Calculated properties

When the (11-20) RbCrSe2 surface in P-3m1 (5.7 Å thin film) is calculated with r2SCAN, the electron affinity (EA) is 3.6 eV.